DFT results

Compound	Space group	Case	Theory	Remark	Result
SSc5Se4	Immm	(0 1 0) face, 10.7 Å thick film	DFT-PBEsol	-	electronic density of states near the Fermi level (within about 0.2 eV) 0.689 states/eV per atom
Nb3Ru	Cmcm	(0 0 1) face, 9.0 Å thick film	DFT-r2SCAN	-	electronic density of states near the Fermi level (within about 0.2 eV) 0.920 states/eV per atom
AgRhSr4	C2/c	(1 1 0) face, 14.3 Å thick film	r2SCAN+D3(BJ)-ATM	-	electronic density of states near the Fermi level (within about 0.2 eV) 0.625 states/eV per atom
HfIn2Pd4Zr	P-6m2	(11-20) face, 4.5 Å thick film	DFT-HSE06	-	electronic density of states near the Fermi level (within about 0.2 eV) 0.565 states/eV per atom
AuIrTi	C2/m	(1 0 0) face, 4.4 Å thick film	GAM	doubtful	electronic density of states near the Fermi level (within about 0.2 eV) 0.659 states/eV per atom
uranium diboride	P6/mmm	(10-11) face, 11.0 Å thick film	HISS	-	electronic density of states near the Fermi level (within about 0.2 eV) 0.321 states/eV per atom
AsLa2Sb	P6_3/mmc	-	DFT-PBEsol	-	electronic density of states near the Fermi level (within about 0.2 eV) 0.212 states/eV per atom; VRH shear modulus G 32.10 GPa; Hill-averaged Young's modulus 82.28 GPa; C11 92.61 GPa; C12 42.86 GPa; C13 46.99 GPa
Au2BaMgZn2	P-3m1	-	HISS	-	electronic density of states near the Fermi level (within about 0.2 eV) 0.438 states/eV per atom
Ga3NiSn2Y3	P-62m	(10-10) face, 12.4 Å thick film	DFT-PBEsol	-	electronic density of states near the Fermi level (within about 0.2 eV) 0.497 states/eV per atom
C2Hf2NZr	P3m1	-	DFT (LDA)	-	electronic density of states near the Fermi level (within about 0.2 eV) 0.169 states/eV per atom
Ag5Cu2	C2/m	-	N12	-	electronic density of states near the Fermi level (within about 0.2 eV) 0.262 states/eV per atom
HfNbTi2C4	Cm	-	r2SCAN+D3(BJ)-ATM	-	electronic density of states near the Fermi level (within about 0.2 eV) 0.220 states/eV per atom
Au2Ga2Sb	P63/mmc	-	DFT-r2SCAN	-	electronic density of states near the Fermi level (within about 0.2 eV) 0.311 states/eV per atom
HfSnZr	P4/nmm	(1 0 0) face, 10.2 Å thick film	DFT-r2SCAN	-	electronic density of states near the Fermi level (within about 0.2 eV) 1.088 states/eV per atom
SrFe2P2	I4/mmm	-	DFT-r2SCAN	-	electronic density of states near the Fermi level (within about 0.2 eV) 0.458 states/eV per atom
N2ScZr	P4/mmm	(1 1 0) face, 9.0 Å thick film	HLE17	-	electronic density of states near the Fermi level (within about 0.2 eV) 0.205 states/eV per atom